First-principles data

We ran DFT-HSE06 on Se-site Sb (Sb(Se)) in PbB2Se4 [I422, tetragonal] (on 1 of 16 sublattice sites) and found that its theoretical widest gap near the Fermi level is 1.755 eV and its theoretical gap between filled and empty levels is 0.000 eV.